DFT results

Formula & Space group & Case & Theory & Remark & Result \\
\hline
orthorhombic MgZn2O3 & Amm2 & Cu dopant on a Zn site (site 3 of 4), 1 in 8 & HSE06 hybrid DFT & - & net spin magnetisation per cell 1 μ_B; maximum spin magnetic moment on a single atom 0.754 μ_B \\
Sr2PbO4-type Cd2SnO4 & - & Al dopant on a Sn site, 1 in 4 & r2SCAN+rVV10 & - & net spin magnetisation per cell 1 μ_B; maximum spin magnetic moment on a single atom 0.183 μ_B \\
triclinic ZnGa4Al5 & P-1 & - & HSE06 hybrid DFT & - & mean density of states in a window of roughly ±0.4 eV centred on EF 0.318 states/eV per atom \\
orthorhombic Si2Se & Cmcm & sheet, 1 layer & r2SCAN+rVV10 & - & calculated lowest direct bandgap 0.247 eV \\
Hg4Sn2SiGeAs8 & Amm2 & - & PET-MAD-S 1.6 (machine-learned potential) & - & speed of sound (shear waves, polycrystal) 1.928 km/s; Debye temperature from elastic constants 215.2 K \\
cinnabar-type HgO & - & Co dopant on a Hg site, 1 in 12 & DFT-LDA & doubtful: it includes the strain energy of another functional's geometry & energy of substitution 0.24 eV \\
MoV3Se8 & Pm & neutral B interstitial, 24-atom cell & r2SCAN meta-GGA & doubtful & mean density of states in a window of roughly ±0.4 eV centred on EF 0.344 states/eV per atom; spin polarization P close to the Fermi level -12.22 %; net spin magnetisation per cell 2.51 μ_B; maximum spin magnetic moment on a single atom 1.285 μ_B \\
Ag3VSe4 & P-43m & neutral Se interstitial, 32-atom cell, from the pure elements & OFR2 & doubtful: it includes the strain energy of another functional's geometry & defect formation enthalpy ΔHf 1.15 eV \\
WTi2O6 & - & (10-10) film, about 13 Å thick (on the ordered crystal's own axes), with V for the outermost Ti & DFT (PBEsol) & - & magnetic moment 0.25 μ_B/atom \\
rhombohedral Nb2VWC3 & R3m & - & DFT (PBEsol) & - & mean density of states in a window of roughly ±0.2 eV centred on EF 0.337 states/eV per atom \\
Hf6CuZn5 & Immm & (001) surface, 20.7 Å film & HSE03 & - & mean density of states in a window of roughly ±0.2 eV centred on EF 0.555 states/eV per atom \\
hexagonal La2NiCuGe2 & P-6m2 & - & DFT (PBEsol) & - & frequency of the lowest Γ-point optical mode (negative values denote imaginary frequencies) 78.48 1/cm \\
BaNiGe & Cmce & (001) surface, 11.6 Å film & HSE06 hybrid DFT & - & calculated band gap 0.00 eV \\
monoclinic Y6C2NTe3 & C2/m & (0 1 0)-oriented surface, 11.3 Å film & r2SCAN meta-GGA & - & mean density of states in a window of roughly ±0.2 eV centred on EF 0.402 states/eV per atom \\
tetragonal Sr3Al2O6 & I4/mmm & P dopant on an O site (next to 2 Al), 1 in 24 & vdW-DF & - & net spin magnetisation per cell 1 μ_B; maximum spin magnetic moment on a single atom 0.534 μ_B \\
trigonal Ru2Rh3Co5 & P3m1 & Fe dopant on a Co site (site 5 of 5), 5% Fe & DFT (PBEsol) & - & mean density of states in a window of roughly ±0.4 eV centred on EF 1.193 states/eV per atom; spin polarization P close to the Fermi level -6.80 %; net spin magnetisation per cell 34.56 μ_B; maximum spin magnetic moment on a single atom 2.293 μ_B \\